Computed values

At the r2SCAN meta-GGA level, monoclinic PtRh2Ta2 (C2/m) shows a field gradient Vzz (Pt) of -7.63 ×10²¹ V/m² and a field gradient's asymmetry (Pt) of 0.28.
According to r2SCAN+rVV10 with HSE06 band edges, pyrite-type PtAs2(110) on orthorhombic ScAlN2(010) [wurtzite (10-10)] (remark: this method missed its lab check) has a conduction offset (film less substrate) of -1.54 eV.
According to r2SCAN meta-GGA, orthorhombic GeO (P212121) has a rms displacement along one axis at 0 K (Ge) of 0.044 Å and a rms displacement along one axis at 0 K (O) of 0.061 Å.
According to r2SCAN+rVV10, monoclinic Ba3AsS (P21/m) has a net moment of 0.0 μB/atom.
According to r2SCAN+rVV10 with HSE06 band edges, a Nb-on-Li antisite (Nb_Li) in rhombohedral NbLiCl6 (R-3) (Δμ at the growth limit of lowest defect ΔH_f) (remark: further charges may be stable; The perfect crystal gains by a distortion that a defect or a carrier set off in another calculation, so it is probably unstable at 0 K, and these numbers are for the undistorted form) has a formation energy with Fermi level at valence band top (charge +3) of -6.89 eV and a formation energy with Fermi level at valence band top (charge +2) of -4.32 eV.
At the r2SCAN+rVV10 level, hexagonal UFrS2 (P63/mmc) shows a net moment of 0.8 μB/atom.
At the r2SCAN meta-GGA level, KHSeO3 (P-1) (at 300 K) shows a lattice thermal conductivity within one 100 nm grain (c) of 0.98 W/(m K).
At the r2SCAN with spin–orbit coupling level, tetragonal AuCoNb (I4mm) shows a magnetic anisotropy constant of 0.57 MJ/m³ and a magnetic anisotropy energy of 0.16 meV per magnetic atom.